formula & case & method & remark & result \\
\hline
layer of adsorbed NO on aluminum-terminated Ni2Al3 (10-11) & in-plane cell area 1.21 nm² & rev-vdW-DF2 & not checked against measurements; the surface itself rearranges & average adsorption energy per adsorbate at a coverage of 9.9 nm⁻² (negative if bound) -3.42 eV; average adsorption energy per adsorbate at a coverage of 10.8 nm⁻² (negative if bound) -3.21 eV \\
adlayer of NH3 on Al-terminated D023-ZrAl3(110) & in-plane cell area 1.47 nm² & RPBE//rev-vdW-DF2 & not checked against measurements & average adsorption energy per adsorbate at a coverage of 0.7 nm⁻² (negative if bound) -0.61 eV; average adsorption energy per adsorbate at a coverage of 2.7 nm⁻² (negative if bound) -0.45 eV; average adsorption energy per adsorbate at a coverage of 4.1 nm⁻² (negative if bound) -0.35 eV; average adsorption energy per adsorbate at a coverage of 5.4 nm⁻² (negative if bound) -0.20 eV; average adsorption energy per adsorbate at a coverage of 6.1 nm⁻² (negative if bound) -0.14 eV \\
an adlayer of CH3 on Al/Cu-terminated θ-CuAl2(101) & 1.41 nm² cell & RPBE//rev-vdW-DF2 & not checked against measurements; the surface itself rearranges; at best metastable in rev-vdW-DF2; may be far too high, as forms that rebuild the surface were set aside & average adsorption energy per adsorbate at a coverage of 10.7 nm⁻² (negative if bound) -1.06 eV \\
CO/Ti5Si3(0001), Si/Ti-terminated surface & in-plane cell area 1.44 nm² & r²SCAN+rVV10//rev-vdW-DF2 & not checked against measurements; the surface itself rearranges; at best metastable in rev-vdW-DF2; run without spin, with rev-vdW-DF2's change with spin added & average adsorption energy per adsorbate at a coverage of 15.3 nm⁻² (negative if bound) -0.95 eV \\